DFT results

crystal; system; theory; remark; result
bare MgO(100); "surface Mg atom (bonded to 5 O, and to O of the adsorbate; 0.1 Å above the adsorbate-free surface's top heavy atom) beside intact adsorbed acetic acid, coverage 0.71 per nm²"; r²SCAN on r²SCAN+rVV10 geometries; at best metastable, as a reacted form is lower; "ground-state q_Bader(Mg) 1.69 e; QTAIM charge of Mg in the presence of the core hole, including the hole's charge 2.30 e"
wurtzite ZnO; pair made of a zinc monovacancy and a magnesium-for-zinc substitution (V_Zn–Mg_Zn), charge -2, atom: Mg with 4 O at 1.88 to 2.00 Å, part of the defect; DFT-r2SCAN; -; Mg Bader charge q (ground state) 1.66 e